r²SCAN predicts that an O atom (bonded to 1 Ga and 2 Zn at 1.80 to 1.93 Å) in Ga-Zn-O in the amorphous phase (Ga:Zn at. ratio 2:1) (pristine structure from quench run 8) (remark: such values missed their lab check; a learned potential made the glass; the sign means little, as η is near 1) has a ¹⁷O QCC (C_Q) of -3.84 MHz and an asymmetry parameter η of the electric field gradient tensor of 0.95.

HSE gives Co substituting for Ga (Co_{Ga}) in monoclinic InGaZnO₄ (P2/m, no. 10) (Ga and Zn ordered in rows, charge -1, spin 3/2, about Cs symmetry, nucleus: Ga with 5 O at 1.85 to 2.20 Å, 3.31 Å from the atom with the most spin, mean of 2 alike) (remark: the isotropic part lacks core polarization) an A_iso(⁶⁹Ga) of 7.46 MHz and an anisotropic part (A∥ − a_iso)/2 of the ⁶⁹Ga hyperfine interaction of 0.53 MHz.

ωB97M-V/SMD//B3LYP-D4 with no outer waters gives the aqueous conversion of [WO(C6H6O7)(OH)(H2O)] (distorted octahedral, doublet, ligand bound by 1 alcohol OH and 2 carboxyl O, protonated at carboxyl O and coordinated alcohol O) to [WO(C6H7O7)(OH)2] (octahedral, doublet, ligand bound by 1 alcohol OH and 2 carboxyl O, protonated at carboxyl O ×2 and coordinated alcohol O) (balanced by liquid water; ligand, in any protonation state: citrate) (remark: not checked against measurements) a standard-state Gibbs free energy change (25 °C) of 16.2 kJ/mol.

r²SCAN on r²SCAN+rVV10 geometries gives a freestanding (111)-oriented cubic fluorite CeO₂ (Fm-3m) film 6 cation layers thick (bare 1×2 slab) (remark: not checked against measurements) a surface energy σ (mean of both faces) of 0.84 J m-2, a ΔE relative to bulk Fm-3m fluorite of 223.4 meV per cation and a magnitude of the vacuum potential step across the slab of 0.00 eV.

HSE predicts that Sr on In's site in bixbyite In2O3 (Ia-3) (on the 8a site with 6 O neighbours at a mean 2.18 Å) (remark: a further charge may be stable; not checked against measurements) has a lower end of the stable charge-state range of -1 e.

r²SCAN predicts that Be on Si's site next to interstitial F in 4H-SiC (P63mc) (4H polytype, charge -1, C1 symmetry, local vibrational mode: the 3rd highest of 5, in a phonon gap) (remark: its lab check passed, but had no case like this) has a Δν_harm (¹²C→¹³C, one C at 1.80 Å from defect Be) of -5.7 cm^-1.

optB88-vdW//rev-vdW-DF2 predicts that the conversion of Al(C₂H₅)* + H* to Al* + C₂H₆* over NiAl(100) with Al termination (remark: this method puts whole depositions too far uphill) has a ΔE_rxn (species adsorbed separately) of 0.41 eV.

HSE06 ΔSCF on r²SCAN geometries predicts that Ge on Al's site next to Y on Al's site in α-Al2O3 (R-3c) (charge -1, atom: Ge with 6 O at 2.06 to 2.32 Å, part of the defect) (remark: such values missed their lab check) has a Ge 2p BE shift referenced to the germanium-on-aluminum defect with charge +1 of -2.96 eV.

optB88-vdW on rev-vdW-DF2 geometries predicts that an ordered monolayer of the carboxylic acid C7H6O2 (R-COOH → RCOO* + H*, R = phenyl, H* on a surface anion) on bare rutile TiO2(110) (remark: not checked against measurements; sensitive to the slab's thickness; a small difference, which magnifies errors) has a ΔE per added molecule (2.61 → 3.49 molecules/nm², ΔE < 0 favorable) of -1.8 eV.

r²SCAN on HSE06 geometries predicts that S on O's site next to a vacancy of Zn in wurtzite ZnO (P63mc) (charge -1, spin 1/2, about Cs symmetry, nucleus: Zn with 3 O at 1.95 to 1.96 Å and 1 S at 2.30 Å, 2.3 Å from the atom with the most spin, mean of 2 alike) (remark: this charge is never the stable one; the isotropic part lacks core polarization) has an a_iso(⁶⁷Zn) of -9.78 MHz and a b(⁶⁷Zn) (hyperfine convention A∥ = a + 2b) of 2.05 MHz.

r²SCAN+rVV10 gives one HF molecule in amorphous SiO2 of ordinary density, built by bond switching (at one cell's bottleneck, in a ring of 8 Si and 8 O atoms, centred 1.98 Å from the nearest atom of the undisturbed glass, closest contact H to O 1.60 Å) (remark: the glass is a bond-switching model) a hop length d over the migration barrier of 5.7 Å, a max. net displacement of a matrix atom in the diffusion jump of 0.1 Å, a saddle-point energy of that single hop relative to its higher-energy endpoint (lower-precision settings) of 0.41 eV and an energy barrier for that single jump from its lower-energy side at coarser settings of 0.67 eV.

harmonic transition-state theory on optB88-vdW//rev-vdW-DF2 gives the reaction AlI2* + CuI* → AlI3* + Cu* on Al/Cu-terminated θ-CuAl2(101) (remark: the same calculation in rev-vdW-DF2 missed its lab check on barriers; a lower path, on which other bonds change too, may exist; only an estimate, as no saddle converged) a log10 of the forward rate coefficient in s⁻¹ per surface site at 200 °C, for unit coverages of the reactants of 8.4, a log10 of the forward rate coefficient in s⁻¹ per surface site at 300 °C, for unit coverages of the reactants of 9.1, a log10 of the forward rate coefficient in s⁻¹ per surface site at 400 °C, for unit coverages of the reactants of 9.6 and a log10 of the reverse rate constant in s⁻¹ at 300 °C, per site at unit coverages of 8.9.

r²SCAN gives O diffusion along the Σ7 (321)[-111] symmetric tilt grain boundary in fcc Cu (remark: this method missed its lab check) an activation energy for diffusion along [1̄11] (including any defect formation energy) of 0.57 eV, an activation energy for diffusion along [14̄5] (including any defect formation energy) of 0.57 eV, a minimum activation energy over directions, referenced to bulk diffusion of -0.02 eV and a Q_gb,min − Q_bulk + E_seg of -0.93 eV.

HISS predicts that interstitial oxygen in amorphous indium gallium zinc oxide (In:Ga:Zn = 2:1:3) (at a site where it rests at charge 0 as a peroxide ion, with O bonded to Zn at 2.01 Å, Ga at 2.13 Å, Zn at 2.39 Å, and O bonded to Zn at 1.98 Å, Zn at 2.09 Å, In at 2.50 Å) (remark: a learned potential made the glass; not checked against measurements, and a related check on crystals missed; a single hole may be bound too weakly; one site in one model; includes a lasting rearrangement of the glass) has a U_eff of -0.65 eV.

PBEsol on r²SCAN+rVV10 geometries predicts that an isolated GeO₂(110) slab of 4 cation planes built from the α-PbO₂-like Pbcn phase (planes indexed using lattice constants 4.3, 5.3, 4.8 Å, after adsorption of 2 HF on each face of the 33 Å² cell) (remark: not checked against measurements) has a surface energy σ (mean of both faces, relative to the crystal and free HF at 0 K) of -0.66 J m-2, a total energy referenced to the bulk P42/mnm rutile phase and isolated HF molecules (T = 0 K) of -69.2 meV per cation, an E_bulk(parent crystal) − E_bulk(rutile, P42/mnm) of 98.0 meV per cation and an E_ads per HF on the clean slab (negative if exothermic) of -1.990 eV.

PBE0-D3(BJ)//ωB97X-D3(BJ) predicts that the gas-phase dissociative ionization e⁻ + In(OH)(Me-amd)2 → In(OH)(Me-amd) + Me-amd⁺ (rearranged) + 2 e⁻ (Me-amd: N,N'-dimethylacetamidinato) (remark: not checked against measurements) has a thermochemical threshold at 0 K of 11.33 eV.

r²SCAN on HSE06 geometries predicts that the Sn–Li complex (Sn_{Hf}–Liᵢ) in monoclinic HfO₂ (charge 0, spin 1/2, about C1 symmetry, nucleus: O with 1 Li at 2.07 Å, 3 Hf at 2.17 to 2.20 Å and 1 Sn at 2.45 Å, 2.45 Å from the atom with the most spin) (remark: this charge is never the stable one; in a test radical the isotropic part was over 25% off the all-electron value) has an a_iso(¹⁷O) of -93.7 MHz and a ¹⁷O anisotropic hfi parameter (A∥ − a)/2 of -11.3 MHz.

r²SCAN ΔSCF on r²SCAN+rVV10 geometries gives a C atom (in C4H13N2Si; bonded to 3 H and N; one of 4 alike) of the adsorbed product of the step N-H* + SiH(NMe2)3 → N-SiH(NMe2)2* + HNMe2 on AlN(101̄0) with 1 ML of NH₂ on Al and 1 ML of H on N (1 ML = one per top-layer atom of that element) (at a coverage of 1.08/nm²) (remark: not checked against measurements; the product may have lower forms) a C 1s core-level shift relative to C bonded to 3 H and N in gas-phase SiH(NMe2)3 of -0.98 eV, an initial-state component of the C 1s chemical shift with respect to C with one N and 3 H neighbours in tris(dimethylamino)silane vapour of -0.14 eV and a final-state (screening) part of the C 1s shift relative to C bonded to 3 H and N in gaseous SiH(NMe2)3 of -0.84 eV.

HSE06 on r²SCAN geometries predicts that Cu substituting for Al at the Al core of a 90° Shockley partial in cubic AlAs (F4̄3m, no. 216) (Burgers vector 1/6⟨112⟩, line along ⟨110⟩, glide plane (111), core structure: glide set, with the double-period reconstruction, one defect per 16.1 Å of line) (remark: the same calculation in r2SCAN missed its lab check in Si; includes the potential of a charged line, which depends on the cell) has a binding energy to the dislocation (positive = attractive) for a mid-gap Fermi level, charge state +2 at the core and -1 in the bulk of 1.92 eV and a dislocation binding energy of the defect with charge +1, positive if attractive of 3.34 eV.

CCSD(T)//ωB97X-D3(BJ) gives the gas-phase protolysis GeH3OCH3 + CH3OH → GeH2(OCH3)2 + H2 (remark: the same calculation in ωB97M-V missed its lab check on activation energies; its basis overbinds saddles with such heavy atoms, so the barrier is probably too low) an activation enthalpy at 298 K relative to the separated reactants on the singlet surface of 143.5 kJ/mol.

r²SCAN molecular dynamics gives the recoil ejection of GeF from the surface of initially bare Ge(100), with buckled dimers (p(2×2)), then modified (added F: 9.4 per nm²) (kick along the outward normal to the group GeF as a whole, which has 2 Ge-Ge and 2 Ge-F bonds to the surface and whose Ge lies 1.73 Å below the highest atom, 1.28 nm² cell at 0 K, one trajectory after a recoil of 5.927 eV) a surface-normal KE of GeF at 150.38 fs of 1.43 eV, a surface-normal KE of GeF at 179.8 fs of 1.21 eV and a surface-normal KE of GeF at 212.49 fs of 1.07 eV.

ωB97M-V/SMD//B3LYP-D4 predicts that the third transition state in the aqueous cleavage of the Si-H bond of SiH(NH2)2-H (a cluster model of hydrogen-rich nitride or polysilazane) by water (3 further explicit waters, in pure water, associative path; at this point: 2 H transfers) has a WBI of the Si–H bond to the leaving group of 0.86, an IAO net charge q(Si) of the central atom of 1.29 e and an intrinsic atomic orbital (IAO) charge of the departing hydrogen of -0.23 e.

r²SCAN+rVV10 on rescaled PBEsol geometries gives adsorbed atomic Si on the (0001) surface of Ru (P63/mmc) (unreconstructed, with the A step (close-packed, with a square microfacet), on the vicinal (01-19) surface with terraces 10.5 Å wide on average, between A and B steps in turn, one Si per 8.1 Å of step, with Si at the step, bonded to 2 Ru of the step's foot, 2 Ru of the step's edge and 1 Ru of the terrace) (remark: not checked against measurements) an energy relative to the most stable terrace site of -1.17 eV.

r²SCAN gives a missing B atom (v_{B}) in hexagonal BN (overall spin moment 2 μB when the defect charge is -1, 1 μB when it is -2) (remark: other motions may carry the capture; one vibration describes it poorly; the carrier changes its orbital on the way; such barriers missed their lab check, and real ones can be far lower) a Marcus-theory energy barrier to electron capture, initial charge -1 of 0.03 eV.